Computed values

O-site vacancy in 2:1 In:Ga amorphous oxide (cation atomic ratio), 180-atom cell, configuration 6 / DFT-HSE06 (remark: a learned potential made the glass; not checked against measurements; the RPA puts such levels lower in energy; corrected for the glass's own relaxation) / energy of the conduction band minimum relative to the (+2/0) transition level, between each charge state's most favourable site: -0.47 eV
substitutional N at the O site in amorphous InGaZnO4, O site originally coordinated by Ga (1.83 Å) and three In (2.11, 2.18 and 2.27 Å) / HISS (remark: a learned potential made the glass; not checked against measurements, and a related check on crystals missed; a single hole may be bound too weakly; one site in one model) / (+1/0) thermodynamic transition level below the conduction band edge: 1.19 eV / (0/−1) thermodynamic transition level below the conduction band edge: 1.59 eV / (+1/0) thermodynamic transition level above the valence band edge: 2.20 eV / (0/−1) thermodynamic transition level above the valence band edge: 1.80 eV
single F-for-O substitution in an amorphous oxide with cation composition In:Ga:Zn = 3:1:2, O site originally coordinated by two Zn at 1.96 and 2.05 Å and two In at 2.11 and 2.31 Å / HISS (remark: a learned potential made the glass; not checked against measurements; one site in one model) / (+1/−1) thermodynamic transition level below the conduction band edge: -0.69 eV
O_i defect in amorphous In-Ga-Zn oxide, cation ratio In:Ga:Zn = 3:1:1, site that at defect charge 0 hosts a peroxo group, with three O–In bonds of 2.26, 2.29 and 2.31 Å from one O and two of 2.27 and 2.28 Å from the other / HSE06 (relaxed in HSE06) (remark: a learned potential made the glass; not checked against measurements, and a related check on crystals missed; the RPA puts such levels lower in energy; one site in one model) / (0/−2) thermodynamic transition level below the conduction band edge: 0.20 eV
one N atom replacing one O atom in amorphous In-Ga oxide (In:Ga atomic ratio 1:2), O site with Ga–O bonds of 1.85 and 2.21 Å and In–O bonds of 2.12 and 2.19 Å before substitution / DD-PBE0 (remark: a learned potential made the glass; not checked against measurements, and a related check on crystals missed; a single hole may be bound too weakly; one site in one model; a lower form of another sort isn't counted) / (+1/0) thermodynamic transition level below the conduction band edge: 0.45 eV / (0/−1) thermodynamic transition level below the conduction band edge: 3.34 eV / (+1/0) thermodynamic transition level above the valence band edge: 3.47 eV / (0/−1) thermodynamic transition level above the valence band edge: 0.58 eV
one N atom replacing one O atom in amorphous In-Zn oxide (In:Zn atomic ratio 1:5), O site originally coordinated by two Zn at 1.98 and 2.01 Å and two In at 2.16 and 2.23 Å / DFT-r2SCAN (remark: a learned potential made the glass; not checked against measurements, and a related check on crystals missed; a single hole may be bound too weakly; one site in one model) / (+1/0) thermodynamic transition level below the conduction band edge: 0.75 eV / (0/−1) thermodynamic transition level below the conduction band edge: 0.38 eV / (+1/0) thermodynamic transition level above the valence band edge: 0.12 eV / (0/−1) thermodynamic transition level above the valence band edge: 0.50 eV
one N atom replacing one O atom in amorphous Ga-Zn oxide (Ga:Zn atomic ratio 1:2), site: O, original coordination: 4 Zn (1.90, 1.92, 1.95, 2.04 Å) / HSE06 (relaxed in HSE06) (remark: a learned potential made the glass; not checked against measurements, and a related check on crystals missed; one site in one model) / (+1/0) thermodynamic transition level below the conduction band edge: 1.57 eV / (0/−1) thermodynamic transition level below the conduction band edge: 1.20 eV / (+1/−1) thermodynamic transition level above the valence band edge: 1.57 eV / (+1/0) thermodynamic transition level above the valence band edge: 1.38 eV / (0/−1) thermodynamic transition level above the valence band edge: 1.75 eV
H_i defect in amorphous In-Ga-Sn oxide, cation ratio In:Ga:Sn = 4:1:1, 155-atom cell, configuration 1 / DFT-r2SCAN (remark: a learned potential made the glass; not checked against measurements; the RPA puts such levels lower in energy; the trap may ionise in a larger cell) / energy of the conduction band minimum relative to the (+1/-1) transition level, between each charge state's most favourable site: -0.94 eV
one N atom replacing one O atom in amorphous Ga-Zn oxide (Ga:Zn atomic ratio 5:1), at the oxygen site bound to gallium at 1.84 and 1.86 Å and to zinc at 2.03 Å before defect formation / DFT-r2SCAN (remark: a learned potential made the glass; not checked against measurements, and a related check on crystals missed; the RPA puts such levels lower in energy; one site in one model) / (+1/−1) thermodynamic transition level below the conduction band edge: 1.48 eV
O-site vacancy in 3:1 In:Ga amorphous oxide (cation atomic ratio), 180-atom cell, configuration 2 / DD-PBE0 (remark: a learned potential made the glass; not checked against measurements) / energy of the conduction band minimum relative to the (+2/0) transition level, between each charge state's most favourable site: -0.25 eV
O_i defect in amorphous In-Ga-Zn oxide, cation ratio In:Ga:Zn = 2:3:1, at a site where it rests at charge 0 as a peroxide ion, with O bonded to Ga at 1.95 Å, In at 2.11 Å, and O bonded to Ga at 2.09 Å, In at 2.17 Å, In at 2.27 Å / DD-PBE0 (remark: a learned potential made the glass; not checked against measurements, and a related check on crystals missed; a single hole may be bound too weakly; one site in one model; a lower form of another sort isn't counted) / (0/−1) thermodynamic transition level below the conduction band edge: 0.96 eV / (−1/−2) thermodynamic transition level below the conduction band edge: 2.26 eV / (0/−1) thermodynamic transition level above the valence band edge: 2.79 eV / (−1/−2) thermodynamic transition level above the valence band edge: 1.49 eV
substitutional N at the O site in amorphous In2O3, O site originally coordinated by three In atoms at 2.04, 2.05 and 2.10 Å / DD-PBE0 (remark: a learned potential made the glass; not checked against measurements, and a related check on crystals missed; a single hole may be bound too weakly; one site in one model; may include the glass's own relaxation) / (+1/0) thermodynamic transition level below the conduction band edge: 0.06 eV / (0/−1) thermodynamic transition level below the conduction band edge: 0.65 eV / (+1/0) thermodynamic transition level above the valence band edge: 2.69 eV / (0/−1) thermodynamic transition level above the valence band edge: 2.10 eV
interstitial O2 in amorphous In-Zn-O (In:Zn = 1:1), at a site beside a void where it rests at charge 0 as a triplet O2 molecule, with O bonded to Zn at 2.39 Å, and O bonded to Zn at 2.46 Å / HSE06 (relaxed in HSE06) (remark: a learned potential made the glass; not checked against measurements, and a related check on crystals missed; one site in one model; includes a lasting rearrangement of the glass) / (0/−2) thermodynamic transition level below the conduction band edge: 0.50 eV / (−1/−2) thermodynamic transition level below the conduction band edge: 0.36 eV
single N-for-O substitution in an amorphous oxide with cation composition In:Ga:Zn = 3:2:1, O site, original bond lengths Ga–O 1.91 Å, In–O 2.17 and 2.21 Å, Zn–O 2.24 Å / DFT-r2SCAN (remark: a learned potential made the glass; not checked against measurements, and a related check on crystals missed; a single hole may be bound too weakly; one site in one model) / (+1/0) thermodynamic transition level below the conduction band edge: 0.96 eV / (0/−1) thermodynamic transition level below the conduction band edge: 0.52 eV / (+1/0) thermodynamic transition level above the valence band edge: 0.38 eV / (0/−1) thermodynamic transition level above the valence band edge: 0.81 eV
interstitial O in amorphous In-Ga-Zn oxide (In:Ga:Zn = 1:4:1), at a site where it rests at charge 0 as a peroxide ion, with O bonded to Ga at 1.84 Å, Zn at 2.04 Å, and O bonded to In at 2.22 Å, Ga at 2.28 Å / HSE06 (relaxed in HSE06) (remark: a learned potential made the glass; not checked against measurements, and a related check on crystals missed; one site in one model; includes a lasting rearrangement of the glass; a lower form of another sort isn't counted) / (0/−1) thermodynamic transition level below the conduction band edge: 1.08 eV / (−1/−2) thermodynamic transition level below the conduction band edge: 2.10 eV / (0/−1) thermodynamic transition level above the valence band edge: 1.73 eV / (−1/−2) thermodynamic transition level above the valence band edge: 0.71 eV
O_i defect in amorphous In-Ga-Zn oxide, cation ratio In:Ga:Zn = 4:1:1, site whose q = 0 relaxed structure is a peroxide, In–O distances 2.21 and 2.24 Å to one O and 2.16, 2.19 and 2.36 Å to its partner / DFT-r2SCAN (remark: a learned potential made the glass; not checked against measurements, and a related check on crystals missed; the RPA puts such levels lower in energy; one site in one model) / (0/−2) thermodynamic transition level below the conduction band edge: 0.56 eV
N on O's site in amorphous In-Zn oxide (In:Zn = 5:1), at an O site originally bonded to Zn at 2.07 Å, In at 2.16 Å, In at 2.19 Å, In at 2.33 Å / DFT-r2SCAN (remark: a learned potential made the glass; not checked against measurements, and a related check on crystals missed; a single hole may be bound too weakly; one site in one model) / (0/−1) thermodynamic transition level below the conduction band edge: 0.44 eV / (0/−1) thermodynamic transition level above the valence band edge: 0.50 eV
interstitial O2 in amorphous In-Ga-O (In:Ga = 1:1), void-adjacent site where it sits as triplet O2 in charge state 0, neither O bonded to a metal / HSE06 (relaxed in HSE06) (remark: a learned potential made the glass; not checked against measurements, and a related check on crystals missed; one site in one model) / (0/−2) thermodynamic transition level below the conduction band edge: 0.48 eV / (0/−1) thermodynamic transition level below the conduction band edge: 0.53 eV / (−1/−2) thermodynamic transition level below the conduction band edge: 0.43 eV
one F atom replacing one O atom in amorphous In-Zn oxide (In:Zn atomic ratio 1:2), per-site values, averaged / DFT-HSE06 (remark: a learned potential made the glass; not checked against measurements; some sites trap no further electrons; some of its traps are shallow in r2SCAN, and may ionise in a larger cell) / (+1/−1) thermodynamic transition level below the conduction band edge: -0.98 eV
interstitial H in non-crystalline Ga-Zn oxide of metal ratio Ga:Zn = 2:1, 168-atom cell, configuration 1 / HISS (remark: a learned potential made the glass; not checked against measurements) / energy below the CB edge at which the formation energies of the most stable +1 site and the most stable -1 site cross (hydride only for charge -1): 0.16 eV / energy of the conduction band minimum relative to the (+1/-1) transition level, between each charge state's most favourable site: 0.18 eV
substitutional hydrogen on an oxygen site, H_O, in amorphous indium gallium zinc oxide (In:Ga:Zn = 5:1:6), per-site values, averaged / HISS (remark: a learned potential made the glass; not checked against measurements; leaves out sites that trap nothing, so probably too deep for the whole film; some of its traps are shallow in r2SCAN, and may ionise in a larger cell) / (+1/−1) thermodynamic transition level below the conduction band edge: -0.77 eV / (+1/-1) charge transition level below the conduction band minimum, after any downhill hop in each charge state: -0.88 eV
O_i defect in amorphous In-Ga-Zn oxide, cation ratio In:Ga:Zn = 10:1:1, at a site where it rests at charge 0 as a peroxide ion, with O bonded to In at 2.24 Å, Ga at 2.26 Å, In at 2.27 Å, and O bonded to In at 2.14 Å, In at 2.29 Å / DD-PBE0 (remark: a learned potential made the glass; not checked against measurements, and a related check on crystals missed; one site in one model) / (0/−2) thermodynamic transition level below the conduction band edge: 0.78 eV / (0/−2) thermodynamic transition level above the valence band edge: 1.94 eV
an interstitial O2 molecule in amorphous In-Ga-Zn oxide (In:Ga:Zn = 2:1:2), at a site beside a void where it rests at charge 0 as a triplet O2 molecule, with O bonded to no metal, and O bonded to no metal / DFT-HSE06 (remark: a learned potential made the glass; not checked against measurements, and a related check on crystals missed; one site in one model) / (0/−2) thermodynamic transition level below the conduction band edge: 0.04 eV / (0/−1) thermodynamic transition level below the conduction band edge: 0.26 eV / (−1/−2) thermodynamic transition level below the conduction band edge: -0.18 eV
single N-for-O substitution in an amorphous oxide with cation composition In:Ga:Zn = 2:1:1, O site originally coordinated by Zn (1.97 Å) and three In (2.16, 2.18 and 2.26 Å) / HSE06 (relaxed in HSE06) (remark: a learned potential made the glass; not checked against measurements, and a related check on crystals missed; the RPA puts such levels lower in energy; one site in one model) / (+1/−1) thermodynamic transition level below the conduction band edge: 1.01 eV
one N atom replacing one O atom in amorphous Ga-Zn oxide (Ga:Zn atomic ratio 1:1), O site with d(O–Ga) = 1.80 Å and d(O–Zn) = 1.85, 1.96 Å in the defect-free cell / DFT-r2SCAN (remark: a learned potential made the glass; not checked against measurements, and a related check on crystals missed; a single hole may be bound too weakly; one site in one model) / (+1/0) thermodynamic transition level below the conduction band edge: 1.36 eV / (0/−1) thermodynamic transition level below the conduction band edge: 0.65 eV / (+1/0) thermodynamic transition level above the valence band edge: 0.49 eV / (0/−1) thermodynamic transition level above the valence band edge: 1.20 eV
single F-for-O substitution in an amorphous oxide with cation composition In:Ga:Zn = 1:2:1, on the O site with neighbors Ga (1.84 Å), Ga (1.93 Å), In (2.10 Å) and Zn (2.30 Å) in the pristine host / HSE06 (relaxed in HSE06) (remark: a learned potential made the glass; not checked against measurements; one site in one model) / (+1/−1) thermodynamic transition level below the conduction band edge: -0.27 eV
h-BN (monolayer, free-standing), defect: Ge_N / r2SCAN+rVV10 (remark: the conduction band edge is a weakly bound state; such values missed their lab check) / (+1/0) thermodynamic transition level below the conduction band edge: 4.98 eV / (0/−1) thermodynamic transition level below the conduction band edge: 2.48 eV
single N-for-O substitution in an amorphous oxide with cation composition In:Ga:Zn = 2:2:1, at the oxygen site bound to gallium at 1.82 and 1.86 Å and to zinc at 1.95 Å before defect formation / HISS (remark: a learned potential made the glass; not checked against measurements, and a related check on crystals missed; a single hole may be bound too weakly; one site in one model) / (+1/0) thermodynamic transition level below the conduction band edge: 1.48 eV / (0/−1) thermodynamic transition level below the conduction band edge: 0.23 eV / (+1/0) thermodynamic transition level above the valence band edge: 1.92 eV / (0/−1) thermodynamic transition level above the valence band edge: 3.17 eV
substitutional F at the O site in amorphous Ga2O3, O site originally coordinated by three Ga atoms at 1.83, 1.93 and 1.95 Å / HISS (remark: a learned potential made the glass; not checked against measurements; one site in one model) / (+1/−1) thermodynamic transition level below the conduction band edge: 0.01 eV